DFT results

MnFe₂MgN [P4/mmm] was studied in DFT-LDA, where its net magnetization equals 0.55 μ_B/atom. Within r²SCANh, EuFCl [P4/nmm] (+2% uniaxial strain along [001], other dimensions held) is found to have a calculated bandgap of 1.87 eV. MoReS₄ [P3̄m1] (at 1.5 GPa) was studied in r²SCAN+D3(BJ), where its volume strain ε_V equals -2.834 %. Within MACE-MPA-0 (machine-learned potential), Fe₃Rh₂PdNi₆ [Pmm2] is found to have a minimum optical phonon frequency ω_min at the Γ point (imaginary modes negative) of 95.28 cm⁻¹. Within DFT-LDA, MoIrCo [P2₁/m] is found to have a mean density of states in a window of roughly ±0.2 eV centred on E_F of 0.896 states/eV per atom. Ga₃BP₂Sb₂ [Cm] (+4.5% shear strain between [100] and [010]) was studied in SG4, where its mean density of states in a window of roughly ±0.2 eV centred on E_F equals 0.066 states/eV per atom. BaPbAg2Te2F2 [P4mm] was studied in PET-MAD-S 1.6 (machine-learned potential), where its minimum optical phonon frequency ω_min at the Γ point (imaginary modes negative) equals -48.78 cm⁻¹. Zr₃GaC [Pm3̄m] was studied in PET-OMat-S (machine-learned potential), where its volume per atom equals 18.3 A^3/atom.